{"formula": "Cs2Mg3N2Se", "sg": "P6/mmm", "xc": "DFT (PBE)", "remark": "doubtful: the gap is so narrow that the bands may be inverted", "reciprocal of the direction-averaged inverse hole effective mass [mₑ]": 0.294}